Computed values

[r²SCAN] GeAs2 (space group Pbam): shear modulus = 14 GPa, Young's modulus E = 34 GPa
[GGA-PBEsol] MnIrTe4 (space group P-3m1): shear modulus = 24 GPa, Young's modulus E = 62 GPa
[r²SCAN] Hf2Ta4C5 (space group P3112): shear modulus = 178 GPa, Young's modulus E = 434 GPa
[r2SCAN+rVV10] BaO₃Zn₂ (space group Cmc2₁): shear modulus = 29 GPa, Young's modulus E = 81 GPa
[r2SCAN+rVV10] Ga3AsS3 (space group P2221): shear modulus = 33 GPa, Young's modulus E = 82 GPa
[r²SCAN] Ho6Ni16Si7 (space group Fm-3m): shear modulus = 76 GPa, Young's modulus E = 197 GPa
[r²SCAN] Er₃Se₂Si (space group Immm): shear modulus = 55 GPa, Young's modulus E = 134 GPa
[r2SCAN+D4] TaTe₄Ti (space group P2/m): shear modulus = 21 GPa, Young's modulus E = 50 GPa
[r²SCAN] CoNiBeSi (space group P4/nmm): shear modulus = 111 GPa, Young's modulus E = 285 GPa
[r²SCAN] CuN₃Th₂ (space group Immm): shear modulus = 77 GPa, Young's modulus E = 201 GPa
[r2SCAN+rVV10] CrN₇Ni₂Th₄ (space group Immm): shear modulus = 112 GPa, Young's modulus E = 286 GPa
[r2SCAN+rVV10] Ba₄CsO₁₈Ru₄Sr₂Ti (space group P3̄m1): shear modulus = 42 GPa, Young's modulus E = 107 GPa
[r²SCAN] C₁₅Nb₆Sc₁₀ (space group Im3̄m): shear modulus = 144 GPa, Young's modulus E = 350 GPa
[r²SCAN] Hg₂In₃₀O₄₈ (space group P1): shear modulus = 57 GPa, Young's modulus E = 152 GPa
[r2SCAN+U] Ba₈GeMo₇O₃₂ (space group P2): shear modulus = 25 GPa, Young's modulus E = 66 GPa
[r²SCAN] As₂Ni₄Sc (space group P4₂/mnm): shear modulus = 66 GPa, Young's modulus E = 174 GPa
[GGA-PBEsol] AgRh₅Sn₂ (space group I4₁/amd): shear modulus = 74 GPa, Young's modulus E = 200 GPa
[r²SCAN] As₄ClCs₃O₁₂Ta₂ (space group P3̄): shear modulus = 17 GPa, Young's modulus E = 41 GPa
[r2SCAN+rVV10] defect chalcopyrite Ga₂Se₄Zn (space group I4̄): shear modulus = 29 GPa, Young's modulus E = 71 GPa
[r²SCAN] Gd₅O₁₂Sc₃ (space group R3̄): shear modulus = 64 GPa, Young's modulus E = 168 GPa
[r²SCAN] wurtz-stannite CdCu₂Se₄Si: shear modulus = 26 GPa, Young's modulus E = 68 GPa
[r²SCAN] Ge₃Hf₄Mo (space group I4/mcm): shear modulus = 77 GPa, Young's modulus E = 199 GPa
[r²SCAN] AsFe₁₀Ge₄K (space group P4/m): shear modulus = 40 GPa, Young's modulus E = 105 GPa
[r2SCAN+rVV10] ZnB2O4 (space group R-3): shear modulus = 101 GPa, Young's modulus E = 265 GPa
[r²SCAN] MoN₈Ti₇ (space group Amm2): shear modulus = 180 GPa, Young's modulus E = 451 GPa
[r²SCAN] IO₄PPb₂ (space group P2₁/c): shear modulus = 15 GPa, Young's modulus E = 39 GPa
[r²SCAN] BOTi₃ (space group Cmcm): shear modulus = 115 GPa, Young's modulus E = 288 GPa
[r2SCAN+rVV10] AgInMg₂S₄ (space group I4̄2m): shear modulus = 17 GPa, Young's modulus E = 46 GPa
[r²SCAN] Li3DyAs2 (space group P-3m1): shear modulus = 51 GPa, Young's modulus E = 119 GPa
[r2SCAN+U] Ba₂FFe₂LaO₆ (space group P4/nmm): shear modulus = 58 GPa, Young's modulus E = 151 GPa
[r²SCAN] BaLa2O4 (space group P21/m): shear modulus = 22 GPa, Young's modulus E = 59 GPa
[r2SCAN+rVV10] PdRuTe₄ (space group P2₁/c): shear modulus = 46 GPa, Young's modulus E = 120 GPa